First-principles data

r²SCAN gives the silver gold sulfide AgAuS$_{2}$ (space group C2/m) a bulk modulus B$_{0}$ of 32 GPa.
r²SCAN predicts that NdRh3Sb2 (space group C2/m) has a bulk modulus B$_{0}$ of 144 GPa.
r²SCAN gives Pd$_{5}$Sn$_{2}$ intermetallic (space group Pnma) a bulk modulus B$_{0}$ of 154 GPa.
r²SCAN predicts that the niobium molybdenum selenide Nb$_{4}$MoSe$_{10}$ (space group R3m) has a bulk modulus B$_{0}$ of 34 GPa.
r²SCAN+rVV10 gives Y7In3N2 (space group Cmmm) a bulk modulus B$_{0}$ of 80 GPa.
r²SCAN gives AgTa3O8 (space group Ibam) a bulk modulus B$_{0}$ of 219 GPa.
r²SCAN predicts that the gallium aluminum oxide GaAlO$_{3}$ (space group R32) has a bulk modulus B$_{0}$ of 246 GPa.
r²SCAN+U gives Ga$_{3}$Fe$_{2}$Y$_{3}$O$_{12}$ garnet a bulk modulus B$_{0}$ of 172 GPa.
r²SCAN+rVV10 predicts that HfNiAl (space group P-62m) has a bulk modulus B$_{0}$ of 161 GPa.
r²SCAN+rVV10 predicts that the calcium lanthanum tantalum oxide Ca$_{2}$LaTaO$_{6}$ (space group Pc) has a bulk modulus B$_{0}$ of 144 GPa.
r²SCAN predicts that the yttrium aluminum nitride Y$_{4}$AlN$_{3}$ (space group P6$_{3}$/mmc) has a bulk modulus B$_{0}$ of 120 GPa.
r²SCAN gives the calcium iridium vanadium oxide Ca$_{7}$Ir$_{16}$VO$_{48}$ (space group P1) a bulk modulus B$_{0}$ of 111 GPa.
r²SCAN+rVV10 gives PtSi$_{3}$P$_{2}$ (space group P1) a bulk modulus B$_{0}$ of 137 GPa.
r²SCAN+U gives the iron titanium oxide Fe$_{2}$TiO$_{5}$ (space group Cmcm) a bulk modulus B$_{0}$ of 189 GPa.
r²SCAN gives the palladium sulfide Pd$_{13}$S$_{2}$ (space group P$\bar{1}$) a bulk modulus B$_{0}$ of 148 GPa.
r²SCAN gives the chromium iron phosphide CrFe$_{15}$P$_{64}$ (space group C2) a bulk modulus B$_{0}$ of 144 GPa.
r²SCAN+rVV10 predicts that HgAg$_{2}$SiS$_{4}$ (space group Pmn2$_{1}$) has a bulk modulus B$_{0}$ of 64 GPa.
r²SCAN+U predicts that SnCrAsO$_{6}$ (space group P4$_{2}$nm) has a bulk modulus B$_{0}$ of 227 GPa.
r²SCAN predicts that TaRu2 (space group Pnma) has a bulk modulus B$_{0}$ of 280 GPa.
r²SCAN+rVV10 predicts that AgCu3Al4Se8 (space group P1) has a bulk modulus B$_{0}$ of 72 GPa.
r²SCAN+rVV10 gives half-Heusler SnPdZr a bulk modulus B$_{0}$ of 133 GPa.
r²SCAN gives the titanium oxide Ti$_{5}$O$_{2}$ (space group C2/c) a bulk modulus B$_{0}$ of 177 GPa.
r²SCAN predicts that Cu$_{3}$In intermetallic (space group Pmmn) has a bulk modulus B$_{0}$ of 121 GPa.
r²SCAN+rVV10 predicts that the thorium tantalum nitride ThTaN$_{3}$ (space group Pnma) has a bulk modulus B$_{0}$ of 262 GPa.
r²SCAN gives Ca$_{3}$Ag$_{3}$In$_{8}$ intermetallic (space group Immm) a bulk modulus B$_{0}$ of 54 GPa.
r²SCAN+rVV10 gives CuAg$_{2}$SbS$_{4}$ (space group I$\bar{4}$2m) a bulk modulus B$_{0}$ of 65 GPa.
r²SCAN predicts that full-Heusler GaCo$_{2}$Sc has a bulk modulus B$_{0}$ of 106 GPa.
r²SCAN predicts that the magnesium nickel carbide Mg$_{2}$Ni$_{4}$C (space group Fd$\bar{3}$m) has a bulk modulus B$_{0}$ of 146 GPa.
r²SCAN predicts that LuMnSn$_{2}$ intermetallic (space group Pbam) has a bulk modulus B$_{0}$ of 70 GPa.
r²SCAN+rVV10 gives CdGeSbAs (space group Cc) a bulk modulus B$_{0}$ of 56 GPa.
GGA-PBEsol predicts that Fe3Sn (space group P63/mmc) has a bulk modulus B$_{0}$ of 145 GPa.
r²SCAN gives the magnesium beryllium oxide MgBeO$_{2}$ (space group Pna2$_{1}$) a bulk modulus B$_{0}$ of 167 GPa.